Calculated properties

## HfCoIn₅ [P4/mmm], neutral In vacancy (11-fold site), 28-atom cell, from the pure elements
DFT-HSE06 results
remark: doubtful: it includes the strain energy of another functional's geometry
E_form: 0.46 eV

## Gd₆BiO₁₂ [R-3], neutral O vacancy (next to 1 Bi), 38-atom cell, from the pure elements
DFT-HSE06 results
remark: doubtful: it includes the strain energy of another functional's geometry
E_form: -0.79 eV

## Y2IrRh [P4/mmm], neutral Ir-on-Rh antisite, 32-atom cell, from the pure elements
DFT-PBEsol results
E_form: 0.11 eV

## NiCu₅In₂ [P4/mmm], neutral O interstitial, 32-atom cell, from the pure elements
DFT-HSE06 results
remark: doubtful: it includes the strain energy of another functional's geometry
E_form: 0.08 eV